DFT results

CuAu-I Ga0.5Al0.5As, Sn substituting for Ga, alloy with an ordered atomic arrangement by r2SCAN (remark: this charge state isn't settled) -> nearest-neighbour Sn–As distance, charge state 0 2.66 Å, distance of the Sn atom from the lattice site, charge 0 0.10 Å
alpha-As2Te3 (C2/m), Sn substituting for Te, 4i Wyckoff site, 3 As neighbours, mean distance 2.80 Å by r2SCAN+rVV10 -> nearest-neighbour Sn–As distance, charge state 0 2.71 Å, distance of the Sn atom from the lattice site, charge 0 0.13 Å, nearest-neighbour Sn–As distance, charge state -1 2.77 Å, distance of the Sn atom from the lattice site, charge -1 0.27 Å, nearest-neighbour Sn–As distance, charge state -2 2.77 Å, distance of the Sn atom from the lattice site, charge -2 0.35 Å